Simulation summary

wurtzite AlN (#186), Os dopant on an Al site (Os$_{\mathrm{Al}}$), charge +2, spin 1/2, about Cs symmetry, nucleus: Al with 4 N at 1.85 to 1.98 Å, 2.99 Å from the atom with the most spin, mean of 2 alike
functional: HSE06
quadrupole coupling eQVzz/h of ²⁷Al: 11.7 MHz
field-gradient asymmetry η: 0.45
net spin on the atom (in its Voronoi cell): 0.010 electrons
net s spin on the atom (in its PAW sphere): 0.002 electrons
net p spin on the atom (in its PAW sphere): 0.004 electrons
net d spin on the atom (in its PAW sphere): 0.002 electrons

alpha-Al2O3 (R-3c), F on O's site next to N on O's site, charge -1, spin 1/2, about C1 symmetry, nucleus: Al with 5 O at 1.87 to 2.11 Å, with the most spin
functional: PBEsol on HSE06 geometries
remark: this charge is never the stable one
quadrupole coupling eQVzz/h of ²⁷Al: -3.61 MHz
net spin on the atom (in its Voronoi cell): 0.319 electrons